Calculated properties

| formula | symmetry | case | functional | remark | electron band mass [m0] |
|---|---|---|---|---|---|
| tetragonal gamma-lithium aluminum oxide | - | +0.8% equibiaxial strain in (001) | GGA-PBE | - | 0.46 |
| WMo$_{3}$Te$_{8}$ | Imm2 | - | rev-vdW-DF2 | doubtful | 0.47 |
| Al$_{4}$Se$_{3}$S | P3m1 | +2.4% equibiaxial strain in (0001) | PBE+D3(BJ) | - | 0.45 |
| InGa$_{5}$Al$_{2}$N$_{8}$ | I$\bar{4}$m2 | +0.5% equibiaxial strain in (001) | GLLB-SC | - | 0.20 |
| In$_{3}$GaSe$_{3}$S | - | free-standing 2D crystal, under an in-plane biaxial strain of +0.75% | LDA | - | 0.19 |
| MgSn$_{3}$O$_{4}$ | Pm | under 2 GPa | GGA-PBE | - | 0.52 |
| MgZnO$_{2}$ | Cm | - | r²SCAN | - | 0.29 |
| YGa2Al3N6 | P3m1 | +2% biaxial strain in the (11-20) plane | GGA-PBEsol | - | 0.21 |